At the r2SCAN level, Ta₅Mo₂ [I4/mmm, #139] shows a calculated band gap E_g of 0.0 eV.

According to HSE06, Ba₂HgO₃ [R-3m, #166] has a calculated band gap E_g of 3.5 eV.

At the HSE06 level, BaThF₆ [Pm-3, #200] shows a calculated band gap E_g of 6.5 eV.

According to DD-r2SCANH with spin-orbit coupling, PdGeS3 [C2/m] has a calculated band gap E_g of 3.2 eV.

According to r2SCAN+rVV10, K₃Pt₂Tl₃ [P-62m, #189] has a calculated band gap E_g of 0.0 eV.

According to HSE06, NaNbO₂ [P-6m2, #187] has a calculated band gap E_g of 2.2 eV.

At the r2SCAN level, LiWH4 [I41/amd] shows a calculated band gap E_g of 0.0 eV.

At the r2SCAN level, Ti₂BS [P6₃/mmc, #194] shows a calculated band gap E_g of 0.0 eV.